Calculated properties

Task: estimate the r2SCAN+rVV10 result for SnIn4S7 (P-3m1).
Answer: theoretical smallest direct gap 1.356 eV